First-principles data

Co8NiPt2 (Cm, monoclinic) by HSE06 hybrid DFT (remark: doubtful: it includes the strain energy of another functional's geometry) -> energy of mixing from Co8Ni3 and Co8Pt3 in the C2/m structure 21.34 meV/atom